Be2ZnSe3 (beryllium zinc selenide) (Cc), (010) surface, 11.3 Å film by HSE06 → IP 6.39 eV
SrCaHgP2 (strontium calcium mercury phosphide) (Cmc21), (010) surface, 8.3 Å film by sX-LDA → IP 2.93 eV
Ga2TeSe (P3m1), atomically thin sheet, 3 layers by LDA (remark: doubtful) → IP 4.49 eV
MgZnSe2 (Pna21), (100) surface, 10.6 Å film by optB88-vdW → IP 6.18 eV
RbCaSb, (100) film, about 11 Å thick, with Mg for the outermost Ca by HSEsol → IP 4.08 eV
K2TeSe3 (P21/c), (001) surface, 6.3 Å film by PBEsol → IP 5.18 eV
AlZrTaO6 (aluminum zirconium tantalum oxide) (P42nm), (100) surface, 9.3 Å film by MS0 → IP 7.90 eV
MgH2OCl2 (Pnma), (100) surface, 8.8 Å film by N12-SX → IP 8.13 eV
Al2B2P3As (P3m1), (11-20) surface, 3.5 Å film by PBEsol → IP 5.42 eV
GaAlNAs(110) (Pmn21), 12.6 Å film by OFR2 → IP 5.39 eV
Na2MgSnSe4 (sodium magnesium tin selenide) (I-4), (100) surface, 6.9 Å film by HISS → IP 6.68 eV
Li2SrAg2P2 (lithium strontium silver phosphide) (R-3m), (10-11) surface, 11.0 Å film by rev-vdW-DF2 → IP 3.74 eV
In2SeS (P63mc), atomically thin sheet, 2 layers by r2SCAN+D3(BJ)-ATM+SOC → IP 6.02 eV
Ba2CdP2 (barium cadmium phosphide) (Cmc21), (110) surface, 12.9 Å film by GAM → IP 2.60 eV
BiSbSe2Te (P21/m), atomically thin sheet, 1 layer by HISS+SOC → IP 6.15 eV
ScBi4SbTe9 (Cm), sheet, 2 layers by LDA (remark: doubtful) → IP 5.43 eV